Simulation summary

orthorhombic PdRb₂Se₂ in Immm by HSE06 → lattice constant a 3.804 Å, lattice constant b 7.683 Å, lattice constant c 10.21 Å, density 4.844 g/cm³, mean distance to the nearest neighbour 2.905 Å, mean distance from Rb to its 17 nearest neighbours 3.909 Å
orthorhombic lead(II) zirconate in Imma, Nb-for-Zr substitution (NbZr), substituted fraction x = 1/6 by r²SCAN → lattice constant a 5.813 Å, lattice constant b 8.147 Å, lattice constant c 5.919 Å, mean distance from the doped site to its 6 nearest neighbours 2.033 Å, change in volume per atom -0.969 %
hexagonal Al₃Au₂Y in P6/mmm, Sn-for-Al substitution (SnAl), substituted fraction x = 1/18 by r²SCAN → lattice constant a 5.509 Å, lattice constant c 4.281 Å, mean distance from the doped site to its 8 nearest neighbours 2.837 Å, change in volume per atom 1.354 %
Sc3S4 in Cmmm, Bi substituting for Sc (site 2 of 2), 1 in 12 by r²SCAN → lattice constant a 7.522 Å, lattice constant b 10.36 Å, lattice constant c 3.718 Å, mean distance from the doped site to its 6 nearest neighbours 2.728 Å, change in volume per atom 3.390 %